Simulation summary

| crystal | case | theory | remark | E_def,surf [eV] | adsorbate distortion energy [eV] | adsorbate-surface interaction energy relative to the deformed fragments [eV] | E_c^nl contribution to E_ads [eV] | zero-point energy change upon adsorption (ΔZPE) [eV] | highest adsorbate harmonic frequency [cm-1] |
|---|---|---|---|---|---|---|---|---|---|
| clean Si0.5Ge0.5(100)-p(2×2) with buckled dimers and adsorbed N2 | molecularly adsorbed at 0.82 per nm² | r2SCAN+rVV10 | one random arrangement of the alloy | 0.12 | 0.02 | -0.37 | -0.11 | 0.05 | 2200 |